DFT results

1. OH-terminated α-cristobalite SiO$_2$(101) with 4.9 single Si-OH groups per nm², band of the bend of OH bonded to Si (mixed with the Si-O stretch of OH bonded to Si; motion of the slab's own bonds; the higher in wavenumber of 2 such; one mode per cell) at the reacting site before the step O-MoOCl3* + H → O-MoOCl2* + HCl (earlier: MoOCl4 binds at O-H and loses Cl as HCl), simulation cell of 1.6 nm²: rev-vdW-DF2 (remark: not checked against measurements) infrared intensity (per cell, field normal to the surface) 31 km/mol
2. F-terminated Si(100)-(2×1) (one F per dimer atom), Hf atom (bonded to 3 N and 5 C, and to F of the surface) of intact adsorbed HfCp(NMe2)3, surface coverage 0.85 nm⁻²: PBEsol ΔSCF on r2SCAN+rVV10 geometries (remark: not checked against measurements; partly dissociated, with a bond stretched by over 18%; at best metastable, as a reacted form is lower; less sure for a transition metal in a compound) core-level Hf 4f7/2 binding-energy shift (relative to Hf bonded to 3 N and 5 C in gaseous HfCp(NMe2)3) 1.43 eV
3. dissociation of adsorbed HCOOH to adsorbed HCO and OH on the Mo(110) surface with CO preadsorbed at a coverage of 10.7 nm⁻², A = 1.12 nm²: RPBE//rev-vdW-DF2 (remark: the barrier may be too high, as the path starts above the reactants' lowest state; any barrier to entering the layer is left out) energy of the transition state relative to the gas-phase reactant 1.96 eV
4. NH$_2$/H-terminated AlN(10$\bar{1}$0) (one NH$_2$ per surface Al, one H per surface N), reaction N-AlMeCl* + H → N-AlCl* + CH4 (ligand's removal by a hydrogen atom; following N-H* + AlMe2Cl → N-AlMeCl* + CH4; the grafted Al is bonded to one N and one NH2 of the surface), simulation cell of area 0.93 nm²: HSE06-D3(BJ)//r2SCAN+rVV10 theoretical gap of the thin slab with its surface states (before the step) 4.93 eV, highest occupied level of the slab (before the step, relative to vacuum) -6.43 eV, lowest unoccupied level of the slab (before the step, relative to vacuum) -1.50 eV, theoretical gap of the thin slab with its surface states (at the transition state) 1.57 eV, theoretical gap of the thin slab with its surface states (after the step, with any gaseous product gone) 2.06 eV, highest occupied level of the slab (after the step, with any gaseous product gone, relative to vacuum) -4.10 eV